Computed values

When the neutral Zr self-interstitial in Zr6Al2P (space group #189) (27-atom supercell) is calculated with r²SCAN, the density of states within about 0.4 eV of the Fermi level is 0.775 states/eV per atom. We ran MS-PBEl on a substitutional Hf impurity at the La site (3-fold site) in La5Ru2Zn (space group #69) (1 out of 20) and found that its density of states within about 0.4 eV of the Fermi level is 0.919 states/eV per atom. When a substitutional Cd impurity at the Bi site in A15 Nb3Bi (1 out of 8) is calculated with optPBE-vdW, the density of states within about 0.4 eV of the Fermi level is 1.002 states/eV per atom. We ran r²SCAN on a neutral Co vacancy defect in CoAl3 (space group #63) (24-atom supercell) and found that its density of states within about 0.4 eV of the Fermi level is 0.305 states/eV per atom. We ran SG4 on a neutral Al vacancy defect in Mg3CuAl3Ge2 (space group #157) (27-atom supercell) and found that its density of states within about 0.4 eV of the Fermi level is 0.285 states/eV per atom. When a substitutional Nb impurity at the vanadium site (13-fold site) in V2P (divanadium phosphide) (space group #62) (12.5% Nb doping) is calculated with r²SCAN, the density of states within about 0.4 eV of the Fermi level is 0.725 states/eV per atom. We ran HSE03 on a substitutional Nb impurity at the Mo site in VMo2CrN4 (space group #187) (1 out of 8) and found that its density of states within about 0.4 eV of the Fermi level is 0.368 states/eV per atom. When a substitutional In impurity at the Pd site in Ag2PdSn (space group #187) (1 out of 9) is calculated with r²SCAN (remark: doubtful), the density of states within about 0.4 eV of the Fermi level is 0.427 states/eV per atom. When Cd substituting for Sn in Ti3Sn (space group Pm-3m) (1 in 8) is calculated with BEEF-vdW, the density of states within about 0.4 eV of the Fermi level is 1.519 states/eV per atom. We ran HSE06 on CaNb3O8 (space group #8) and found that its density of states within about 0.4 eV of the Fermi level is 0.206 states/eV per atom. When a substitutional Pb impurity at the Sn site in In3SnBi (space group #2) (1 out of 6) is calculated with r²SCAN, the density of states within about 0.4 eV of the Fermi level is 0.382 states/eV per atom. When a substitutional Ge impurity at the Ga site in Hf2GaC (space group #160) (1 out of 7) is calculated with r²SCAN, the density of states within about 0.4 eV of the Fermi level is 0.304 states/eV per atom. When H substituting for O in Sc3SnO (space group Pm-3m) (1 in 8) is calculated with r2SCAN+D3(BJ)-ATM, the density of states within about 0.4 eV of the Fermi level is 0.838 states/eV per atom. We ran optPBE-vdW on ScNbP (space group #62) and found that its density of states within about 0.4 eV of the Fermi level is 0.501 states/eV per atom. We ran LDA on a substitutional S impurity at the Se site in Pt2AgSe4 (space group #141) (1 out of 16) and found that its density of states within about 0.4 eV of the Fermi level is 0.440 states/eV per atom. When a substitutional Co impurity at the Ru site (14-fold site) in NbRu2RhAl2 (space group #99) (1 out of 8) is calculated with r2SCAN+rVV10, the density of states within about 0.4 eV of the Fermi level is 0.500 states/eV per atom. When a substitutional Sb impurity at the Ge site (site 2 of 5) in Ge5Si2C9 (space group #1) (1 out of 15) is calculated with r2SCAN+SOC, the density of states within about 0.4 eV of the Fermi level is 0.152 states/eV per atom. We ran TM on a neutral Al vacancy in Sc3In2Al (space group P4/mmm) (24-atom cell) and found that its density of states within about 0.4 eV of the Fermi level is 0.861 states/eV per atom. We ran MS2 on ZrNb2N3 (space group #155) and found that its density of states within about 0.4 eV of the Fermi level is 0.328 states/eV per atom. When a substitutional Zn impurity at the In site in La3InGe (space group #69) (1 out of 6) is calculated with PBEsol, the density of states within about 0.4 eV of the Fermi level is 0.874 states/eV per atom. We ran vdW-DF2 on MoW3Pt4 (space group Fmm2) and found that its density of states within about 0.4 eV of the Fermi level is 0.729 states/eV per atom and its energy of mixing from MoPt and WPt in the Pmma structure is -2.264 meV/atom. We ran rev-vdW-DF2 on a substitutional Sr impurity at the Ca site in BaCaIr2N2 (space group #115) (1 out of 4) and found that its density of states within about 0.4 eV of the Fermi level is 0.339 states/eV per atom. When Cr substituting for Zr (8-fold site) in Mn5Si3-type Zr5Si3 (space group P63/mcm) (5% Cr) is calculated with r²SCAN, the density of states within about 0.4 eV of the Fermi level is 0.526 states/eV per atom. We ran r²SCAN on Ir substituting for Pt (site 2 of 3) in Fe2Pt5Ni3 (space group P4/mmm) (20% Ir) and found that its density of states within about 0.4 eV of the Fermi level is 0.891 states/eV per atom, its spin polarisation near the Fermi level is -45.40 %, its net spin moment of the cell is 11.57 μB and its largest spin moment on one atom is 3.309 μB.